Calculated properties

orthorhombic Pmc2₁ MgZnO<sub>2</sub> with Mo at 1.3×10²¹ cm⁻³ on 6.25% of Mg sites (ordered alloy, periodic array of neutral dopants, at the undoped r2SCAN lattice, site symmetry 1, no spin-orbit coupling) was studied in LAK on r²SCAN geometries (remark: the same calculation in HSE06 missed its lab check; another form is close in energy, and other methods may prefer it), where its Burstein–Moss shift of the undoped host at the same electron concentration in the rigid-band approximation equals 1.094 eV, its rigid-band conductivity effective mass of the pure host at the same free-electron density equals 0.505 m_e and its unscreened intraband plasma energy ħω_p of the dopant-free host with the Fermi level rigidly shifted to the same electron density equals 1.90 eV.
Within PBEsol (partly with r²SCAN force constants) + T-matrix and Boltzmann transport, Li on the Si site in β-SiC (charge state -1, 2 unpaired electrons, free-carrier scattering neglected, defect concentration 1 × 10²⁰ cm⁻³, T = 300 K, RTA) (remark: the same calculation in r2SCAN missed its lab check on dopants that give free carriers; the defect's scattering is probably a little low; leaves out scattering by the defect's spin or reorientation; may not be converged in the phonon mesh; rough, as its electronic state depends on the k-points; sensitive to a small gap between the defect's levels) is found to have a frequency up to which the spectral thermal conductivity integrates to 50% of κ<sub>lat</sub> of 2.9 THz and a phonon MFP Λ at κ<sub>cum</sub>/κ<sub>L</sub> = 50% of 890 nm.
Within HISS, C on the O site in monoclinic ZrO<sub>2</sub> [P2<sub>1</sub>/c] (at the O site with 4 Zr neighbors (average distance 2.21 Å), spin moment 0 μB in the 0 charge state and 1 μB in the -1 charge state, with the 0 charge state in a metastable structure) (remark: one charge is never the lowest (negative U); a lower electronic state was found; from an extrapolated curve; such values missed their lab check) is found to have a Franck–Condon relaxation energy in charge state -1 after a vertical transition from charge state 0 of 4.27 eV.
CH<sub>3</sub> loss from Al(acac)(CH<sub>3</sub>)<sub>2</sub>* giving Al(acac)(CH<sub>3</sub>)* + CH<sub>3</sub>* on Ru(10-11) (acac: acetylacetonate) was studied in rev-vdW-DF2 (remark: this method missed its lab check), where its activation energy from the adsorbed reactant equals 0.11 eV and its energy of the activated complex relative to the reactant in the gas phase equals -2.95 eV.
the Ge-Ge bond oxidation of GeH<sub>2</sub>(OH)-GeH<sub>3</sub> (germanium cluster model) by H<sub>2</sub>O<sub>2</sub> with NH<sub>3</sub> in aqueous solution (+3 explicit H2O, [etchant] = 1 mol/L, preassociated, alternative to the lowest path, stepwise oxidation) was studied in ωB97M-V/SMD//B3LYP-D4 (remark: this method missed its lab check; ωB97M-V's barriers for Ge and SiGe are far above those from measured etch rates), where its largest free energy barrier at 25 °C measured from the reactants or any preceding minimum equals 118.3 kJ/mol.
a bilayer of GaSe-type Ga2SeTe (Se-Ga-Ga-Te from the bottom) on ZrSe2 midway between AbC AccA and AbC BaaB stacking (site letters run upward, cations lowercase and anions uppercase, layers constrained to equal in-plane lattice constants) was studied in optB86b-vdW (remark: not checked against measurements; rough, as the gap is nearly or fully closed; sensitive to the choice of valence shells), where its energy relative to AbC AccA stacking equals 21.34 meV per unit cell and its vertical distance between the nearest atomic planes of adjacent layers equals 3.224 Å.
Within HSE06 ΔSCF on r²SCAN+rVV10 geometries, a Cl atom (bonded to 2 Zn of the surface) of reacted ZrCl4 (split into Cl3F2Zr (with F2 from the slab, on O and Zn) and Cl (on Zn)) on fluorinated hexagonal (wurtzite) ZnO(10-10) with a surface F density of 11.9 nm⁻² (surface coverage 0.75 nm⁻²) (remark: its lab check passed, but had no case like this; the surface is metastable, as it has a lower form; other products may be lower) is found to have an E<sub>B</sub>(Cl 2p3/2) (adsorbate-free surface E<sub>vac</sub> = 0, calibrated to one experimental line) of 205.86 eV.
Within r2SCAN, an H interstitial near the interface of pseudomorphic Al<sub>0.5</sub>Ga<sub>0.5</sub>N with GaN(0001) (in GaN, 2.7 Å from the Ga-face GaN(0001)/Al<sub>0.5</sub>Ga<sub>0.5</sub>N interface (no. 1), bonded to 1 N for q = +1 and 3 Ga for q = -1) (remark: one site in one model; one charge is only metastable; its depth differs with its charge; the same calculation in HSE06 missed its lab check) is found to have an E<sub>t</sub> − E<sub>v</sub> (+1/0), GaN of 3.07 eV.
Ni(Me-amd)2 adsorbed on Al/Ni-terminated NiAl(110) precovered with 4.9 CN per nm² (1.64 nm² cell, Me-amd: N,N'-dimethylacetamidinate) was studied in rev-vdW-DF2 (remark: this method missed its lab check on clean surfaces), where its coverage-induced change in adsorption energy from the clean surface (positive if weaker) equals -0.10 eV.
Within r2SCAN, an arsenic vacancy with F added, close to the interface between Al<sub>2</sub>O<sub>3</sub> and Ga-terminated GaAs(001) (d = 1.7 Å into GaAs, measured from interface 1 (Al<sub>2</sub>O<sub>3</sub> on the upper, cation-terminated (001) face of GaAs)) (remark: one site in one model; a metastable level in HSE06; the same calculation in HSE06 missed its lab check) is found to have an E<sub>t</sub> − E<sub>v</sub> (+2/+1), GaAs of 0.44 eV.
thermal ALD of ZrSi2 on Si-terminated ZrSi2(021) (axes c < a < b) from Zr(CH3)2Cp2, then SiCl4, then H2 (doses: 10 Pa for 2 s then 100 Pa for 10 s then 100 Pa for 10 s, with 5 s purges) was studied in a mean-field microkinetic model on optB88-vdW//rev-vdW-DF2 (worse than guessing on published processes) (remark: this model missed its lab check; the model has no sink for the precursor's carbon, so any that stays limits growth; some by-products' volatility is assumed; no growth of ZrSi2, with solid C favoured; that may be false, as this functional puts deposition too far uphill), where its net areal density of Si atoms added per cycle at 200 °C equals 0.0093 atoms/nm² and its net areal density of Zr atoms added per cycle at 200 °C equals 0.00 atoms/nm².
the decomposition of surface-bound SiF<sub>4</sub> to surface-bound SiF<sub>3</sub> and F on Si-terminated PtSi(011) (b < a < c) bearing an Si precoverage of 10.1 per nm² (supercell area of 1.58 nm²) was studied in RPBE//rev-vdW-DF2, where its reverse activation energy relative to the separately adsorbed products equals 1.70 eV and its energy of the activated complex relative to the reactant in the gas phase equals 1.15 eV.
electron-impact ion-pair formation from gas-phase HfCl<sub>3</sub>(NSi<sub>2</sub>H<sub>6</sub>) giving rearranged HfCl<sub>2</sub>(NSi<sub>2</sub>H<sub>6</sub>)⁺ and Cl⁻ was studied in CCSD(T)//ωB97X-D3(BJ) (remark: not checked against measurements), where its 0 K thermochemical threshold energy equals 8.04 eV.
Within HISS, a Si dangling bond (backed by two Si and one Ge, a model of the Pb1 centre) near the interface of SiO2 on Si0.75Ge0.25(001) strained to Si (1.0 Å into the Si0.75Ge0.25 from interface 1, total charge 0, reaction: Si-F + H2O → Si-OH + HF) (remark: one path at one site in one model; not checked against measurements) is found to have an E(initial) w.r.t. isolated passivated site (q = 0) + gas-phase H<sub>2</sub>O of -0.04 eV and a product-state energy referenced to the isolated neutral passivated defect and gaseous H<sub>2</sub>O of 0.37 eV.
the ligand-exchange equilibrium [Hf(OH)<sub>2</sub>(H<sub>2</sub>O)<sub>6</sub>]²⁺ + C<sub>10</sub>H<sub>16</sub>N<sub>2</sub>O<sub>8</sub> ⇌ [Hf(C<sub>10</sub>H<sub>14</sub>N<sub>2</sub>O<sub>8</sub>)(H<sub>2</sub>O)<sub>2</sub>]²⁺ + 6 H<sub>2</sub>O in water (ligand, in any protonation state: ethylenediaminetetraacetate) was studied in ωB97M-V/C-PCM//B3LYP-D4 with no outer waters (remark: not checked against measurements, and ωB97M-V/SMD's mean absolute error on binding constants is 9.3 log units), where its log10(K<sub>eq</sub>) at T = 25 °C equals 25.1.
The etch step (*O)2SiF(OH) + HF(g) + NH3(g) → (*O)SiF2(OH) + *OH + NH3(g) (HF breaking the Si-O back bond, with NH3 as the proton's relay) on α-quartz SiO2(0001) with 9.7 geminal silanols per nm² (1.44 nm² cell) was studied in r²SCAN+rVV10 (remark: not checked against measurements), where its energy of reaction between the separated reactants and the separated products equals -0.40 eV, its energy of reaction from the isolated reactants to the adsorbed products, without desorption equals -0.54 eV and its desorption energy of the gaseous reaction product equals 0.14 eV.
An O atom (bonded to 1 In and 3 Zn; to 2 In and 2 Zn without the defect; 3.86 Å from the defect) at interstitial H (charge -1; as a hydroxyl; nearest metals Zn at 2.4 Å, Zn at 2.9 Å, In at 2.9 Å, Zn at 2.9 Å and In at 3.0 Å) in a-InZnO (In:Zn = 1:3) was studied in r2SCAN (remark: not checked against measurements; a learned potential made the glass; it may ionize in a larger cell; metals trap two of the electrons, and in HSE06 such forms are almost never as stable as charge +1; includes a lasting rearrangement of the glass; without the cell's charged background, about 0.2 eV higher per unit of positive charge; with the core hole its sign may differ), where its O 1s binding energy shift in the initial-state approximation, relative to the O mean in the pristine film equals -0.60 eV and its initial-state O 1s core-level binding energy shift relative to the same atom in the defect-free structure equals -0.77 eV.
Within binary-encounter-Bethe (BEB) theory on G0W0 levels//ωB97X-D3(BJ), gaseous ZrCpF2 (name: (cyclopentadienyl)difluorozirconium) (remark: not checked against measurements) is found to have a Maxwellian electron-impact ionization rate coefficient at T<sub>e</sub> = 2 eV of 8.6e-16 m³/s, a Maxwellian electron-impact ionization rate coefficient at T<sub>e</sub> = 3 eV of 4.9e-15 m³/s, a Maxwellian electron-impact ionization rate coefficient at T<sub>e</sub> = 5 eV of 2.6e-14 m³/s and a Maxwellian electron-impact ionization rate coefficient at T<sub>e</sub> = 10 eV of 1.2e-13 m³/s.
Mg on Ga's site next to Si on Ga's site in β-Ga2O3 [C2/m] (charge +1, spin 1/2, on the Ga site with 4 O at a mean 1.84 Å and the Ga site with 6 O at a mean 2.00 Å, about C1 symmetry, nucleus: Ga with 6 O at 1.94 to 2.09 Å, 2.09 Å from the atom with the most spin) was studied in PBEsol on HSE06 geometries, where its ⁶⁹Ga quadrupole coupling constant equals 14.0 MHz and its site spin magnetisation (Voronoi-cell integration) equals -0.005 electrons.
Within r²SCAN + T-matrix and Boltzmann transport, W on B's site in zinc-blende BP [F-43m] (neutral, 1 unpaired electron, 1e20 defects/cm³) (remark: this method missed its lab check; leaves out scattering by the defect's spin or reorientation; rough, as its electronic state depends on the k-points; the force constants are rough; sensitive to a small gap between the defect's levels) is found to have a κ<sub>L</sub> at 200 K of 139 W/m·K, a κ<sub>L</sub> at 400 K of 87.0 W/m·K and a κ<sub>L</sub> at 600 K of 67.8 W/m·K.
Within DD-r²SCAN, the As–vacancy pair (Vac<sub>Ge</sub>–As<sub>Ge</sub>) in Ge (global-minimum configuration found for each charge state) is found to have a lowest principal value of the force dipole tensor at defect charge q = 0 (positive when it dilates the crystal) of -16.9 eV, an intermediate principal elastic dipole component, charge 0 (sign convention: positive = expansive) of -6.4 eV and a maximum eigenvalue of the elastic dipole tensor P<sub>ij</sub> for q = 0 (positive = expansive) of 1.5 eV.
Within HSE06, Ir on the Sn site in rutile SnO<sub>2</sub> (M<sub>tot</sub> = 1 μ_B at q = +2, M<sub>tot</sub> = 2 μ_B at q = +1) (remark: such barriers missed their lab check, and real ones can be far lower) is found to have an E<sub>b</sub>,n (classical, CC diagram, q = +2 before capture) of 0.98 eV, a non-radiative electron-capture barrier by Marcus theory, starting from charge state +2 of 1.21 eV, a hole capture barrier E<sub>b</sub> (classical, CCD, initial charge state q = +1) of 0.06 eV and a Marcus barrier for hole capture in charge state +1 of 0.06 eV.
Within rev-vdW-DF2 with HSE06 band edges, the Co interstitial in 1T-HfS<sub>2</sub> (Δμ<sub>i</sub> = 0 for all elements, relative to the elemental phases) (remark: a lower state may be missing; not checked against measurements) is found to have a defect formation energy with E<sub>F</sub> halfway between the VBM and CBM of 0.17 eV and a most stable charge state with the Fermi level at midgap of 1 e.
Within rev-vdW-DF2, solid Pt(C9H12F6NO2)2 (C9H12F6NO2 has SMILES COCCN=C(C)CC([O-])(C(F)(F)F)C(F)(F)F) (1-formula-unit primitive cell of a hypothetical P-1 molecular crystal, packed as in the analogous Pd compound) (remark: this method missed its lab check on differences between like compounds; melting and decomposition are ignored; this method overstates metal-organics' vapor pressures, on average over tenfold; this functional's sublimation energies depend on the pseudopotentials) is found to have a log10 of the 25 °C saturation vapor pressure in Pa of -9.0, a log10 of the 175 °C saturation vapor pressure in Pa of 0.3, a log10 of the 225 °C saturation vapor pressure in Pa of 2.1, a log10 of the 275 °C saturation vapor pressure in Pa of 3.6 and a sublimation temperature T<sub>sub</sub> at a vapour pressure of 1 mmHg of 498 K.
Within r²SCAN ΔSCF on r²SCAN+rVV10 geometries, an Al atom (bonded to 3 Cl, and to 2 N of the surface) of intact adsorbed AlCl3 on (10-10)-oriented AlN whose outermost Al atoms each carry one NH<sub>2</sub> and whose outermost N atoms each carry one H (surface coverage 1.08 nm⁻²) (remark: its lab check passed, but had no case like this) is found to have an Al 2p3/2 core-level shift with respect to the substrate line of 1.00 eV, a ΔBE_initial(Al 2p3/2) vs. substrate peak of 0.61 eV and an Al 2p3/2 final-state shift vs. the substrate line of 0.39 eV.
Within ωB97M-V//ωB97X-D3(BJ), the bimolecular gas-phase insertion step SiCl<sub>2</sub> + Ti(CH<sub>3</sub>)Cl<sub>3</sub> → Ti(SiCl<sub>2</sub>CH<sub>3</sub>)Cl<sub>3</sub> (remark: this method missed its lab check on activation energies) is found to have an activation enthalpy ΔH‡ at 298 K for the singlet pathway from isolated reactants of 2.7 kJ/mol.
the gas-phase dissociation Ti(GeH3)Cl3 → Ti(GeH3)Cl2 + Cl was studied in CCSD(T)//ωB97X-D3(BJ) (remark: not checked against measurements; some of this molecule's thresholds have a large triples correction), where its bond dissociation energy (BDE) at 0 K equals 4.39 eV.
Within ωB97M-V/C-PCM//B3LYP-D4, HF-mediated Si–Ge bond scission in the SiGe model cluster SiH<sub>2</sub>(GeH<sub>3</sub>)-GeH<sub>3</sub> in water (with 1 more explicit water and 1 M etchant, adduct-forming associative path) (remark: this method missed its lab check; no saddle was found, so a constrained structure stands in for it; in ωB97M-V/SMD it lies below a neighboring minimum, so is no barrier from that side) is found to have a Gibbs free energy of the first transition state (Si-F bond formation and H transfer) relative to the separated reactants at 25 °C of 155.5 kJ/mol.
Within r2SCAN, an O atom (neighbours Ga at 1.86 Å (which has 5 O), Ga at 1.86 Å (3 O); 3.15 Å from the defect) at an O vacancy (charge 0; the missing O was bonded to 3 Ga; nearest metals Ga at 1.5 Å, Ga at 1.7 Å, Ga at 2.5 Å, Ga at 3.3 Å and Ga at 3.5 Å) in amorphous In-Ga-Zn oxide (In:Ga:Zn = 1:4:1) (remark: not checked against measurements; a learned potential made the glass; with the core hole its sign may differ) is found to have an O 1s binding energy shift in the initial-state approximation, relative to the O mean in the pristine film of -0.38 eV and an initial-state O 1s core-level binding energy shift relative to the same atom in the defect-free structure of -0.27 eV.
The Ta interstitial in corundum (Al<sub>2</sub>O<sub>3</sub>) (charge +1, spin 1, about S6 symmetry, nucleus: Al with 6 O at 1.83 to 1.98 Å, 3.69 Å from the atom with the most spin, mean of 6 alike) was studied in r²SCAN on HSE06 geometries (remark: the isotropic part lacks core polarization), where its a<sub>iso</sub>(²⁷Al) equals 6.93 MHz and its b(²⁷Al) = (A<sub>∥</sub> − A<sub>iso</sub>)/2 equals 0.61 MHz.
A top Y atom (originally bonded to 5 O) carrying 3 Cl and 2 NH3 (the surface has 3 H on its O atoms) on bare bixbyite Y<sub>2</sub>O<sub>3</sub>(111) surface (1.94 nm² supercell) was studied in r²SCAN+rVV10 (remark: a state may be metastable), where its atomic charge of Y from Bader analysis equals 2.21 e, its total ligand charge by Bader partitioning equals -2.39 e, its Δz(Y), outward positive equals 1.01 Å, its minimum Y-surface bond length equals 2.20 Å and its remaining surface coordination of the Y atom, ligands excluded equals 3.
the second reaction intermediate for cleavage of the Si–N bond in SiF<sub>3</sub>-N(SiH<sub>3</sub>)<sub>2</sub> (silicon nitride cluster model) by HF<sub>2</sub>⁻ in aqueous solution (no further explicit waters, etchant at 1 mol/L, associative path; at this point: adduct) was studied in B3LYP-D4/C-PCM, where its r(Si–N_leaving) equals 2.038 Å.